Computed values

Q: What does r2SCAN+D3(BJ) give for C16H4F6P2Se2 [P-1, #2] (at 6 GPa) (remark: doubtful: the cell isn't fully relaxed)?
A: The CBM effective mass is 2.22 m0.

Q: What does DFT (r2SCAN) give for Mg2SiGeO6 [P1, #1] (+0.75% uniaxial strain along [001])?
A: The CBM effective mass is 0.44 m0.

Q: What does DFT-PBEsol give for Al4InAsPSb3 [Cm, #8] (remark: doubtful)?
A: The CBM effective mass is 0.32 m0.

Q: What does rVV10 give for GeH3Br [Cmc21, #36]?
A: The CBM effective mass is 0.45 m0.

Q: What does DFT (r2SCAN) give for CuLaSeSO8 [P3m1, #156]?
A: The CBM effective mass is 0.62 m0.

Task: estimate the DFT (r2SCAN) result for TiZrSr2O6 [P21/c, #14].
Answer: CBM effective mass 0.76 m0

Experiment gives Kr (solid, Fm-3m) an electron mass of 0.5 m_e (from Wannier series of methyl iodide impurity, impurity absorption spectra).
Task: estimate the HSE06+D3 result for Kr [Fm-3m].
Answer: CBM effective mass 0.52 m0

Task: estimate the r2SCAN+rVV10 result for HfNa2Cs2Se4 [C222, #21].
Answer: CBM effective mass 0.48 m0

Task: estimate the DFT-PBEsol result for Pb2LaTaO6 [C2/m].
Answer: CBM effective mass 0.36 m0

Task: estimate the HSE06+D3 result for ICl3 [P-1, #2] (at 1 GPa) (remark: doubtful).
Answer: CBM effective mass 0.58 m0

Task: estimate the DFT (r2SCAN) result for CdGa4P4S [R3m] (remark: doubtful).
Answer: CBM effective mass 0.16 m0

Task: estimate the rMS-RPBEl result for K2NiF4-type Ca2SiO4 (at 8 GPa).
Answer: CBM effective mass 0.62 m0

Task: estimate the AM05 result for TlNaO [Pmmn, #59] (remark: doubtful).
Answer: CBM effective mass 0.65 m0

Task: estimate the r2SCAN+D4+SOC result for hexaiodobenzene (C6I6).
Answer: CBM effective mass 0.69 m0

Task: estimate the DFT-PBEsol result for Zn2TlRbSb2 [P-3m1, #164] (remark: doubtful: the gap is so narrow that the bands may be inverted).
Answer: CBM effective mass 0.04 m0

Q: What does HSEsol give for TcRb2CsO4 [I-4, #82]?
A: The CBM effective mass is 1.30 m0.

Q: What does MGGAC give for C5H6N2O5 [P-1] (+2.4% biaxial strain in the (001) plane) (remark: doubtful)?
A: The CBM effective mass is 6.14 m0.

Task: estimate the DFT (LDA) result for tetragonal SiS2 [I-42d, #122] (at 3 GPa).
Answer: CBM effective mass 0.45 m0

Q: What does SCAN give for YbFCl [P4/nmm, #129] (at 12 GPa)?
A: The CBM effective mass is 0.44 m0.

Task: estimate the DFT (LDA) result for ordered Cd0.5Zn0.5Se [P3m1, #156].
Answer: CBM effective mass 0.08 m0

Q: What does r2SCAN+rVV10 give for Pb3Zn2S5 [R3m]?
A: The CBM effective mass is 0.44 m0.

Task: estimate the SCAN+rVV10 result for In6TeSe2S3 [P3m1, #156] (remark: doubtful: the gap is so narrow that the bands may be inverted).
Answer: CBM effective mass 0.14 m0

Q: What does vdW-DF give for ordered MgTe0.2Se0.8 [Immm, #71] (+2% biaxial strain in the (100) plane, other dimensions held) (remark: doubtful)?
A: The CBM effective mass is 0.29 m0.

Q: What does r2SCAN+D3(BJ) give for Nb3TeBr7 [P3m1, #156] (on the lattice of Nb3TeI7)?
A: The CBM effective mass is 2.36 m0.